DFT results

We ran LAK ΔSCF on r2SCAN geometries on an O atom (of a hydroxyl; neighbours Zn at 1.97 Å (which has 3 O), In at 2.13 Å (6 O), In at 2.36 Å (6 O); H at 1.048 Å; 1.05 Å from the defect) at interstitial H (charge -1; as a hydroxyl; nearest metals Zn at 2.4 Å, In at 2.6 Å, In at 2.6 Å, In at 2.7 Å and In at 2.9 Å) in In-Zn-O in the amorphous phase (In:Zn at. ratio 5:1) (remark: a learned potential made the glass; metals trap two of the electrons, and in HSE06 such forms are almost never as stable as charge +1; includes a lasting rearrangement of the glass; without the cell's charged background, about 0.2 eV higher per unit of positive charge) and found that its O 1s binding energy relative to the average for oxygen in the defect-free film is 0.47 eV.
We ran DFT-r2SCAN on interstitial H near the interface of HfO2 on Ge(001) (1.4 Å into the amorphous HfO2 from interface 2, the lower (001) face of Ge against HfO2, bonded to 1 O at charge +1, bonded to 2 Hf at charge -1) (remark: one site in one model; shallow levels aren't counted) and found that its equilibrium charge state for any Fermi level position in the Ge gap is 1 e.
When W_Zn + H near the interface of amorphous Al2O3 on amorphous InGaZn4O7 (at a depth of 6.9 Å in amorphous InGaZn4O7 from interface 1) is calculated with DFT-r2SCAN (remark: one site in one model; not checked against measurements), the passivation reaction energy referenced to H2 molecules, with the Fermi level at mid-gap of amorphous InGaZn4O7 (negative = exothermic) is -0.50 eV.
We ran r2SCAN ΔSCF on HSE06 geometries on an O atom (bonded to 1 C at 1.24 Å and 1 Zn at 1.97 Å with an angle of 144°; bonded to the added C; 4.6 Å into the amorphous InGaZnO4 from the interface) at C on O's site with added F (charge +5; 4.4 Å into the amorphous InGaZnO4 from the interface) in a stack of amorphous SiO2 on amorphous InGaZnO4 (model 2) (remark: atoms' shifts narrowly missed their lab check; one small model of the interface; includes a wider rearrangement of the stack; an unsure alignment; atoms move off their sites) and found that its ΔBE (O 1s, same atom, with defect minus without) is 2.22 eV.
When Pd on Zr's site in monoclinic ZrO2 (P21/c) (net spin 0 μB at charge 0 and 1 μB at charge -1) is calculated with DD-r2SCAN, the acceptor ionization energy (-1/0) is 2.53 eV and the acceptor level (-1/0) below Ec is 3.48 eV.
We ran DFT-r2SCAN on P at the Σ3 (112)[1-10] symmetric tilt grain boundary in bcc W (one solute atom per 0.74 nm²) (remark: only its sign was checked against measurements) and found that its Rice-Wang change in work of separation per solute atom, solute left in its as-cleaved position (negative if embrittling) is -2.89 eV and its ΔW_sep (solute at its as-cleaved surface site) is -0.63 J/m2.
We ran LAK on r2SCAN geometries on a Ga atom (bonded to 4 O at 1.80 to 1.87 Å) in amorphous In-Ga oxide (In:Ga = 1:5) (defect-free, quenched sample 5) (remark: such values missed their lab check; a learned potential made the glass) and found that its ⁷¹Ga C_Q is -12.6 MHz.
We ran RPBE//rev-vdW-DF2 on the reaction Ru(C2H5)Cp(CO)2* + H* → Ru(C2H5)(CO)2* + CpH* on Ru(10-11) (remark: this method puts whole depositions too far uphill) and found that its reaction energy for separately adsorbed reactants and products is -0.85 eV.
When the Mg-Zn pair (MgAl–ZnAl) in corundum (Al2O3) (charge -1, spin 1/2, about C1 symmetry, nucleus: O with 3 Al at 1.83 to 1.96 Å and 1 Zn at 2.12 Å, 2.52 Å from the atom with the most spin) is calculated with r2SCAN on HSE06 geometries (remark: HSE06, which gave the structure, may spread the hole too far), the ¹⁷O NQCC is 1.53 MHz and the integrated spin magnetization in the atom's Voronoi volume is 0.085 electrons.
When a shorted capacitor of polar (Pca21) Hf0.5Zr0.5O2 (001) between Cu(001) electrodes (8 cation planes thick, ordered alloy, fcc Cu strained to fit the film, abrupt single-domain model, polarization counted from cubic fluorite) is calculated with PBEsol on r2SCAN+rVV10 geometries (remark: not checked against measurements), the electric field in the film perpendicular to the interfaces (positive in the polarisation direction) is 1.9 MV/cm.
We ran LAK ΔSCF on r2SCAN geometries on a Zn atom (with a share of the trapped electrons; neighbours O at 1.91, 2.01 and 2.07 Å; nearest metal In at 2.54 Å; 3.07 Å from the defect) at interstitial H (charge -1; as a hydroxyl; nearest metals Zn at 2.3 Å, Zn at 2.4 Å, Zn at 2.5 Å, Zn at 2.6 Å and In at 2.8 Å) in amorphous phase of In-Ga-Zn-O with 2:1:3 cation stoichiometry (remark: not checked against measurements; a learned potential made the glass; metals trap two of the electrons, and in HSE06 such forms are almost never as stable as charge +1; includes a lasting rearrangement of the glass; without the cell's charged background, about 0.2 eV higher per unit of positive charge) and found that its Zn 2p binding energy relative to the average for zinc in the defect-free film is -0.12 eV.
We ran DD-PBE0 on r2SCAN geometries on an extra Sn atom in amorphous ZrO2 (charge +2, Fermi level at mid-gap, mean over cells' lowest sites) (remark: not checked against measurements; a learned potential made the glass) and found that its solution energy relative to a free tin atom is -3.16 eV.
When Cr at the Σ13 (431) symmetric tilt grain boundary about [-111] in bcc Mo (area per solute atom of 1.01 nm²) is calculated with DFT-PBEsol (remark: only its sign in r2SCAN was checked against measurements), the change in Griffith work of interfacial separation per solute atom (Rice-Wang, negative if embrittling), solute at the energetically preferred site on either fracture surface is 0.60 eV.
We ran optB86b-vdW on r2SCAN geometries on vacancy-mediated Ag diffusion in C1 Nb1 (#225) (substitutional on the Nb site, paired with V_Nb) (remark: not checked against measurements; an upper bound; activation energies built on it missed their lab check) and found that its barrier to long-range 3D migration is 3.55 eV and its highest saddle-point energy for solute jumps, relative to the most stable solute–vacancy pair is 2.45 eV.
We ran PBEsol on r2SCAN geometries on the Se primary knock-on atom (PKA) in Se2 W1 (2H, bonded to 3 W, 150-atom periodic cell, 0 K, lattice optimised with r2SCAN+rVV10, four-index PKA direction [-1 0.04 0.96 0.42], 4° from the closest bond, path 0.2 Å from the W atom lying 2.5 Å ahead, ER = 35.7 eV (single run)) (remark: not checked against measurements) and found that its trajectory's peak potential energy above that of the defect-free crystal is 25.12 eV.
When the S-Cu pair (S_O–Cu_i) in α-quartz SiO2 (charge 0, spin 1/2, about C1 symmetry, nucleus: S with 2 Si at 2.04 to 2.42 Å and 1 Cu at 2.22 Å, part of the defect, 2.22 Å from the atom with the most spin) is calculated with DD-PBE0 on HSE06 geometries (remark: this charge is never the stable one), the ³³S nuclear quadrupole coupling constant is 15.5 MHz and the integrated spin magnetization in the atom's Voronoi volume is 0.232 electrons.